Computed values

BaSi6N8 (Imm2), N vacancy, site 4c at 0.22 0 0.54; DD-RSH-CAM; trap level Et − Ev (+1/+2) 0.66 eV; trap depth Ec − Et (+1/+2) 4.74 eV; trap level Et − Ev (0/+1) 3.95 eV; trap depth Ec − Et (0/+1) 1.45 eV; trap level Et − Ev (-1/0) 4.34 eV; trap depth Ec − Et (-1/0) 1.06 eV
MgCd2Te3 (Cc, no. 9), Pm_{Cd}, site 4a at 0.0 0.25 0.5; HSE06 (remark: 4f levels left out); trap level Et − Ev (0/+1) 2.12 eV; trap depth Ec − Et (0/+1) 0.02 eV